Simulation summary

Q: What does DFT-PBEsol give for Ga1 In2 N3 (I-4m2, tetragonal)?
A: The bulk modulus K is 148 GPa.